With r2SCAN+U, we obtain for manganese(II) orthovanadate (Mn3V2O8) (Cmce, orthorhombic) a density of 4.24 g/cm^3 and a formation energy ΔEcp relative to the most competing phases of -18 meV per atom.

Calculations on Tl2TeI2Cl4 (I4/m, tetragonal) with DFT (r2SCAN) yield a net magnetic moment μ of 0.00 μ_B/atom.

With r2SCAN+U, we obtain for NaV2Cl6 (R3, rhombohedral) a maximum magnetic moment on an individual atom of 2.44 Bohr magnetons, a saturation magnetisation μ_0M_s of 0.29 T and a FM stabilisation energy against the most favourable competing order of 7 meV per magnetic atom.

In experiments on Fe2O3 (corundum, R-3c), the smallest direct gap is 2.58 eV (photoelectrochemical spectral response). With r2SCAN+U, we obtain for Rh2O3(II)-type Fe2O3 (Pbcn) a calculated direct gap Eg^dir of 2.20 eV.

With DFT (r2SCAN), we obtain for NbReOs2(0 0 1) surface (Cmcm, orthorhombic) a vacuum work function of 4.71 eV.

Calculations on VWB (Cmcm, orthorhombic) with DFT (PBE) yield a bulk modulus K of 285 GPa.

Calculations on RaCu2O4 (Cmmm, orthorhombic) with DFT (r2SCAN) yield an atomic volume of 17.3 Å³ per atom.

Calculations on Lu2Zr2BS3 (P-3m1, trigonal) with DFT (PBE) yield a density of 7.35 g/cm^3, a formation energy ΔEcp relative to the most competing phases of 1 meV per atom, a cohesive energy Ec of 6.04 eV/atom and a density of states at the Fermi level of 0.35 per eV per atom.

With DFT (r2SCAN), we obtain for LiSiON (Pna21, orthorhombic) an atomic volume of 9.9 Å³ per atom.

With hybrid DFT (HSE06), we obtain for Rb2Te3 (Immm, orthorhombic) a calculated energy gap of 1.24 eV.

Calculations on LiBaSb (P63/mmc) with DFT (r2SCAN) yield a formation energy from the elements of -1.15 eV/atom.

With r2SCAN+rVV10, we obtain for AgTi2VSe6 (P312) an atomic volume of 21.7 Å³ per atom.

Calculations on WReB (Ima2, orthorhombic) with DFT (r2SCAN) yield a density of 17.77 g/cm^3, a formation energy ΔEcp relative to the most competing phases of 9 meV per atom, a cohesive energy Ec of 7.50 eV/atom and a density of states at the Fermi level of 0.48 per eV per atom.

Calculations on CaYAs (Pnma, orthorhombic) with DFT (PBE) yield a net magnetic moment μ of 0.64 μ_B/atom.

With DFT (r2SCAN), we obtain for Sc4Rh7Al6 (Im-3m, cubic) a density of 6.52 g/cm^3, a cohesive energy Ec of 5.35 eV/atom and a density of states at the Fermi level of 0.568 per eV per atom.

Calculations on TiNi4Si (Pmn21, orthorhombic) with DFT (r2SCAN) yield a density of 7.65 g/cm^3, a formation energy ΔEcp relative to the most competing phases of 86 meV per atom, a cohesive energy Ec of 5.14 eV/atom and a density of states at the Fermi level of 0.48 per eV per atom.